DFT results

We ran harmonic transition-state theory on r2SCAN+rVV10//rev-vdW-DF2 on the reaction tmm* + O* → CH2C(CH)CH2* + OH* on Ru(10-11) (tmm: trimethylenemethane) (remark: the same calculation in rev-vdW-DF2 missed its lab check on barriers) and found that its base-10 logarithm of the per-site forward rate constant in s⁻¹ at 200 °C and unit coverages is -1.7, its base-10 logarithm of the per-site forward rate constant in s⁻¹ at 300 °C and unit coverages is 0.9, its base-10 logarithm of the per-site forward rate constant in s⁻¹ at 400 °C and unit coverages is 2.7 and its log10(k_rev/s⁻¹) at 300 °C, per site at unit coverages is 3.9. We ran harmonic transition-state theory on r2SCAN+rVV10//rev-vdW-DF2 on the reaction MoO(PhEt)* → Mo(PhEt)* + O* on Mo(321) (PhEt: ethylbenzene) (remark: the same calculation in rev-vdW-DF2 missed its lab check on barriers) and found that its log10 of the forward rate coefficient in s⁻¹ at 200 °C is 1.7, its log10 of the forward rate coefficient in s⁻¹ at 300 °C is 3.6, its log10 of the forward rate coefficient in s⁻¹ at 400 °C is 4.9 and its log10(k_rev/s⁻¹) at 300 °C, per site at unit coverages is 4.3.